Simulation summary

According to rev-vdW-DF2//r2SCAN+rVV10, the reaction GeH2(g) + Cl* → GeH2Cl* (insertion in a surface bond) at a surface Ge atom next to Si on chlorine-passivated silicon (001) surface with 2×1 periodicity (surface cell area 2.36 nm²) (remark: not checked against measurements; a barrierless path may exist) has an activation barrier (from the adsorbed state) of 0.08 eV, a transition-state energy (relative to the separated reactants) of -0.46 eV, a reverse barrier of 1.46 eV and an overall barrier (largest rise from any state to a later one) of 0.08 eV.